DFT results

When trigonal C8 Ge7 Si1 (space group #156) (biaxially strained by +0.8% in the (0001) plane) is calculated with rev-vdW-DF2, the cell volume per atom is 13.1 Å³ per atom. When orthorhombic Cs2 Hg1 S2 (space group #55) (biaxially strained by +2.4% in the (010) plane) is calculated with PBEsol, the cell volume per atom is 37.1 Å³ per atom. When monoclinic Hf2 O6 Sn1 (space group #5) is calculated with PBEsol, the cell volume per atom is 23.2 Å³ per atom. When MgZnNBr (space group R3m) (at 0.5 GPa) is calculated with r2SCAN+D3(BJ), the cell volume per atom is 14.6 Å³ per atom.